Calculated properties

At the level of a mean-field microkinetic model on rev-vdW-DF2 (worse than guessing on published processes), Rh growth on Rh(100) by thermal ALD with alternating pulses of Rh(Cp)(COD) and N2H4 (doses: 10 Pa for 2 s then 100 Pa for 10 s, with 5 s purges, cod: 1,5-cyclooctadiene) (remark: this model missed its lab check; the model has no sink for the precursor's carbon, so any that stays limits growth; no growth of Rh, with solid C favoured; that may be false, as this functional puts deposition too far uphill) shows a net growth per cycle of rhodium at a deposition temperature of 100 °C of 0.00 atoms/nm², a net growth per cycle of rhodium at a deposition temperature of 200 °C of 0.00 atoms/nm² and a net growth per cycle of rhodium at a deposition temperature of 300 °C of 0.00 atoms/nm².